DFT results

TaTiN2 (space group P-6) (+1.5% biaxial strain in the (0001) plane) was studied in MACE-MPA-0 (machine-learned potential), where its volume equals 11 Å³/atom.

Within GGA-PBEsol, cubic LiCaGa₂ (space group F4̄3m) (on the lattice of LiCaPb2) is found to have a density of states within about 0.2 eV of the Fermi level of 0.678 states/eV per atom and a mean Fermi velocity of 5.668 10⁵ m/s.

tetragonal CoCuAg₂ (space group P4/mmm) was studied in DFT-LDA, where its formation energy equals 0.3 eV/atom.

Within MACE-MPA-0+D3(BJ) (machine-learned potential), Sr2HfPbO6 (space group Fm-3m) is found to have a longitudinal speed of sound in a polycrystal of 5.783 km/s, a transverse speed of sound in a polycrystal of 3.216 km/s and an elastic Debye temperature of 436.1 K.

Within SevenNet-0 (machine-learned potential), rhombohedral ordered AlAs₀.₇₅Sb₀.₂₅ (space group R3m) (at 4 GPa) is found to have a lowest optical phonon at the zone centre (negative if imaginary) of 43.47 cm⁻¹.

Within GGA-PBEsol, tetragonal VWO₅ (space group I4mm) (on the lattice of HfWO5) is found to have a density of states at the Fermi level of 0.373 states/eV per atom, a spin polarisation near the Fermi level of 89.80 % and a largest spin moment on one atom of 0.946 μB.

tetragonal Sr₂ZrSnO₆ (space group I4/m) (-1.6% uniaxial strain along [001]) was studied in DFT-LDA, where its volume equals 13 Å³/atom.

rhombohedral Ba₂SrP₂O₈ (space group R3̄m) was studied in HSE, where its theoretical smallest direct gap equals 7.360 eV.

Within PET-OMAD-S (machine-learned potential), TaNbAl10 (space group P312) (+1.5% biaxial strain in the (0001) plane) is found to have a volume of 16 Å³/atom.

Cd5S4Se (space group Immm) (on the lattice of Sn5S4Se) was studied in DFT-LDA (remark: doubtful), where its density of states within about 0.2 eV of the Fermi level equals 0.143 states/eV per atom.

Within rev-vdW-DF2, GaTaSe4 (space group P2/m) (-1.5% uniaxial strain along [001]) is found to have a volume of 24 Å³/atom.

orthorhombic ZrSnS₄ (space group Cmmm) was studied in r²SCAN, where its formation energy equals -1.0 eV/atom.

B1 aluminium antimonide was studied in GGA-PBE, where its lattice constant a equals 5.756 Å, its density equals 5.181 g/cm³, its mean distance to the nearest neighbour equals 2.878 Å and its shortest distance from Al to another atom equals 2.878 Å. Experiment gives AlSb (sphalerite, F-43m) a density of 4.218 g/cm³.

Within GGA-PBEsol, cubic Sc₂Sn₂O₇ (space group Fd3̄m) is found to have a mean electron effective mass of 0.39 m_e.

monoclinic ZrSi₂N₄ (space group Pm) (-1.2% uniaxial strain along [010]) was studied in GGA-PBE, where its longest distance from Zr to its first shell of neighbours equals 2.122 Å and its mean transverse strain equals 0.229 %.

monoclinic TiSiC₂ (space group Cm) (+1.6% biaxial strain in the (001) plane) was studied in HSEsol, where its theoretical band gap equals 1.6 eV.